Computed values

## rutile TiO2 with 2 Ga for Ti and 1 O vacancy in 8 formula units, lowest arrangement found, (110) film clamped to the lattice of RuO2, space group P1
r²SCAN+rVV10 results
remark: not checked against measurements; for one orientation of the dopants; the film keeps a shear from its dopants' order
in-plane epitaxial strain applied through basal lattice constant a (positive for tension): -2.50 %
in-plane epitaxial strain applied through c (positive for tension): 4.45 %

## HCOOH* → COOH* + H* on acac-precovered Ir(111) (3.1 acac/nm²), 1.61 nm² cell, acac: acetylacetonate
RPBE//rev-vdW-DF2 results
remark: the layer has a lower arrangement that the search missed; counts from the reactant's rearranged layer; the top may be too high, as its layer is in a higher form than the reactant's; the search may have missed a lower arrangement of the layer; it binds differently on the clean surface; the clean surface's cell may differ in width
TS energy shift, covered minus clean surface, gas-referenced: 1.10 eV

## reaction SiHCl₃* → SiCl₃* + H* on Si-terminated PtSi(011) (axes b < a < c) precovered with 15.8 Si per nm², cell cross-section 1.58 nm^2
RPBE//rev-vdW-DF2 results
remark: the saddle has no imaginary mode on a rigid slab; the search may have missed a lower arrangement of the layer
energy of the activated complex relative to the reactant in the gas phase: 1.32 eV

## a-HfO₂/a-Al₂O₃ stack, O atom (bonded to 3 Al at 1.73 to 1.94 Å; 3.7 Å from the defect's centre; 3.7 Å into the amorphous Al2O3 from the interface) at interstitial H (charge -1; 4.7 Å into the amorphous Al2O3 from the interface) in a stack
PBEsol ΔSCF on HSE06 geometries results
remark: atoms' shifts narrowly missed their lab check; one small model of the interface
final-state contribution to the O 1s core-level shift relative to the mean line inside defect-free amorphous Al₂O₃: 0.25 eV

## a-SiO₂ slab with a trimethylsilyloxy surface density of 2.1/nm² and a surface OH density of 2.1/nm², etch step (*O)3Si(OSi(CH3)3) + HF(g) + HF(g) → (*O)2SiF(OSi(CH3)3) + *OH + HF(g) (HF breaking the Si-O back bond, with a second HF as the proton's relay), initial d(Si-O) = 1.60, 1.60, 1.66, 1.66 Å at the reacting Si, 1.66 Å bond broken, cell area 1.45 nm²
HSE06-D3(BJ)//r²SCAN+rVV10 with a CCSD(T) cluster correction results
remark: r2SCAN+rVV10 missed its lab check on barriers; one patch of a glass that a learned potential made; one site of one small amorphous model; the reference surface relaxed to a lower form
Ea (from the adsorbed state): 1.18 eV
saddle-point energy relative to the separated-reactant asymptote: 0.32 eV
reverse activation energy relative to the adsorbed products: 1.56 eV

## biaxially strained GaN(101̄0) (+1.5% in plane, otherwise clean), reaction H* + H* → H2(g) (recombinative desorption) at two bonded surface atoms (Ga-H and N-H), periodic surface cell, 1.35 nm²
HSE06-D3(BJ)//r²SCAN+rVV10 results
remark: r2SCAN+rVV10 missed its lab check on barriers
energy barrier: 2.48 eV
reverse activation energy from the adsorbed products: 0.67 eV

## amorphous InGaZnO4 (cooled at 3 K/ps), Ga atom (bonded to 4 O; 3.81 Å from the defect) at an O vacancy holding one H (charge -1; as H on metal; the missing O was bonded to 1 In, 1 Ga and 1 Zn; nearest metals Ga at 1.6 Å, In at 1.9 Å, Zn at 1.9 Å, Ga at 3.2 Å and In at 3.5 Å)
DFT (r2SCAN) results
remark: not checked against measurements; a learned potential made the glass; metals trap two of the electrons, and in HSE06 such forms are almost never as stable as charge +1; includes a lasting rearrangement of the glass; without the cell's charged background, about 0.2 eV higher per unit of positive charge; with the core hole its sign may differ
Ga 1s BE shift (initial state only) vs. mean Ga BE of the defect-free film: 0.16 eV
change in the atom's initial-state Ga 1s binding energy on introducing the defect: -0.13 eV

## amorphous Ga-Zn oxide (Ga:Zn = 1:5), Zn atom (neighbours O at 1.95, 1.98, 1.99 and 2.09 Å; nearest metal Zn at 2.81 Å; 2.42 Å from the defect) at interstitial H (charge +1; as a hydroxyl; nearest metals Zn at 2.4 Å, Zn at 2.5 Å, Zn at 2.5 Å, Zn at 2.6 Å and Zn at 2.6 Å)
HSE06 on r²SCAN geometries results
remark: such values missed their lab check; a learned potential made the glass
QCC C_Q for Zn-67: 23.6 MHz
electric field gradient asymmetry parameter: 0.55

## Ta–O bond cleavage in TaO(OH)₂-OTaO(OH)₂ (a cluster model of Ta₂O₅) by H₂O₂ in aqueous solution with the reagent's O–O bond left intact, extra explicit waters: 3, etchant: 1 M, path: new group binds to the metal first
LC-ωPBE-D3(BJ)/SMD//B3LYP-D4 results
remark: this method missed its lab check; in ωB97M-V/SMD it lies below a neighboring minimum, so is no barrier from that side; includes the metal's uptake of water; the metal may hold too few waters; forms with a further bridge, which can be much lower, were left out
relative free energy of the second transition structure (H transfer) at 25 °C, with the sum of the isolated reactants set to zero: -94.4 kJ/mol

## wurtzite AlN (P6₃mc), B_Al–Si_Al pair, charge 0, C1 symmetry, local vibrational mode: the 2nd highest of 3, mostly of atoms other than the defect's B and Si, in a phonon gap
DFT (r2SCAN) results
remark: its lab check passed, but had no case like this
isotopic shift Δν in the harmonic approximation (¹⁰B relative to ¹¹B at the B atom of the defect): 1.4 1/cm

## rutile GeO₂, Fe_Ge, net magnetization 4 μB (q = 0), 5 μB (q = -1), metastable geometry for q = 0
HISS + one-dimensional multiphonon theory with HSE06 coupling results
remark: other routes probably dominate; such values missed their lab check badly, and real capture can be far faster
direct non-radiative multiphonon capture cross-section for holes at room temperature, defect initially in charge state -1: 3.6e-21 cm²

## diffusion of the pair of substitutional Ta and a vacancy on Si sites in bulk C11b MoSi2
DFT (r2SCAN) results
remark: not checked against measurements
migration barrier Em: 1.23 eV

## 6-coordinate surface site on α-AlF₃(011̄2), reaction Al* + 3 F* + en(g) → Al vacancy + AlF3(en)(g) (en = ethylenediamine) at a top Al atom (originally bonded to 6 F), 1.92 nm^2 surface supercell
ωB97M-V//r²SCAN+rVV10 results
remark: not checked against measurements
overall reaction energy per atom removed: 3.42 eV

## bare GaAs(110) surface, reaction H2O(g) → OH* + H* (dissociative adsorption; OH goes to the Ga atom and H to the As atom) at two top atoms that face each other across a trough (bare Ga and bare As), periodic surface cell, 1.35 nm²
ωB97M-V//r²SCAN+rVV10 results
remark: not checked against measurements
adsorption energy prior to reaction, negative for binding: -0.93 eV
overall reaction energy, from the separated reactants to the product: -0.17 eV

## Si–N bond rupture upon HF attack on the silicon nitride model compound Si(OH)₃-NH₂ in aqueous media, associative pathway, 4 additional explicit waters, etchant concentration 1 mol/L
LC-ωPBE-D3(BJ)/SMD//B3LYP-D4 results
remark: this method missed its lab check; ωB97M-V's Si-N barriers are far below those from measured etch rates
activation free energy at 25 °C (largest rise from the reactants or any earlier minimum): 22.8 kJ/mol
lg(k/s⁻¹) per bond from Eyring theory at 25 °C and c(etchant) = 1 mol/L: 8.8

## bixbyite In₂O₃, Hf_In–Fᵢ pair, charge +1, spin 1/2, on the In site with 6 O at a mean 2.19 Å, about C1 symmetry, nucleus: In with 6 O at 2.11 to 2.24 Å, 4.61 Å from the atom with the most spin
hybrid DFT (HSE06) results
remark: a lower, rearranged state exists; the isotropic part lacks core polarization
Fermi contact hyperfine parameter a of ¹¹⁵In: -25.0 MHz
axial hyperfine parameter b for indium-115 (with A∥ = a + 2b): 1.29 MHz

## monoclinic HfO₂ (P2₁/c), Lu_Hf–V_O pair, charge +1, on the O site with 3 Hf at 2.04 to 2.14 Å, atom: O with 2 Hf at 1.99 to 2.10 Å and 1 Lu at 2.21 Å, 2.2 Å from the defect
DFT (r2SCAN) results
ground-state partial charge on oxygen from Bader analysis: -1.32 e
O Bader charge variation ΔQ with respect to the perfect lattice: -0.02 e

## the transition state of the gas-phase protolysis Ru(CH2CHCH2)2(cod) + HCl → Ru(CH2CHCH2)(cod)Cl + CH3CHCH2, singlet path, step 1 of 2; cod: 1,5-cyclooctadiene
ωB97X-D3(BJ) results
Ru–C distance (bond broken in the reaction): 2.15 Å
bond order (Mayer) of the Ru–C bond broken on going from reactants to products: 1.60
H–Cl distance (bond broken in the reaction): 1.77 Å
bond order (Mayer) of the H–Cl bond broken on going from reactants to products: 0.42
ruthenium–chlorine distance for the bond that the reaction forms: 3.70 Å
Mayer bond order (MBO) of the Ru–Cl bond created during the reaction: 0.08

## aqueous cleavage of the Ge-O bond of GeH2(GeH3)-OH (a cluster model of germanium) by HF with H3O⁺, microsolvated by 3 additional H2O, c(preassociated etchant) = 1 mol/L, associative path
B3LYP-D4/C-PCM results
remark: this method missed its lab check; rough, as its top isn't a saddle
Gibbs energy change at 25 °C on going from the structure at the foot of the ωB97M-V barrier to the one at its top: 13.7 kJ/mol

## HfSiO4 (I41/amd), B on Si's site next to a vacancy of O, charge +1, Cs symmetry
RPBE at r²SCAN's lattice results
average B–O bond length over 3 bonds to the defect B: 1.391 Å

## OH-terminated amorphous Al₂O₃ (7.2 OH nm⁻²), surface Al atom (bonded to 4 O; 3.0 Å below the adsorbate-free surface's top heavy atom) beside reacted ZrCp(NMe2)3 (turned into C11H24N3Zr (with H from the slab, on O)), areal coverage of 0.45 per square nanometer
r²SCAN ΔSCF on r²SCAN+rVV10 geometries results
remark: its lab check passed, but had no case like this; one small patch, and a learned potential made the glass; the surface is metastable, as it has a lower form; other products may be lower
Al 2p3/2 BE shift from the substrate signal: 0.18 eV
initial-state component of the Al 2p3/2 binding energy shift with respect to the substrate line: 0.07 eV
final-state (screening) contribution to the Al 2p3/2 binding energy shift from the substrate line: 0.11 eV

## clean Mo(110) surface, band of the symmetric Mo-N stretch of NH2 bonded to two Mo (one mode per cell) at the reacting site after the step NH3 → NH2* + H* (NH3 dissociates at a bond to H), supercell cross-section 1.1 nm²
rev-vdW-DF2 results
remark: the product may have lower forms
average length of the bonds undergoing the stretching vibration: 2.172 Å

## HfHCp adsorbed on Hf/N-terminated HfN(100)
RPBE//rev-vdW-DF2 results
remark: the same calculation in rev-vdW-DF2 missed its lab check
formation energy, ΔE_form, using solid Hf, CH₄ gas and H₂ gas as references: 5.54 eV

## clean, 2×1-reconstructed (001) face of silicon, band of the umbrella of GeH3 bonded to Si (one mode per cell) at the reacting site after the step GeH4(g) → GeH3* + H* (at the two atoms of one dimer (bare Si and bare Sn)), supercell cross-section 2.4 nm²
DFT (PBEsol) results
remark: the product may have lower forms
harmonic vibrational wavenumber ν̃: 724 1/cm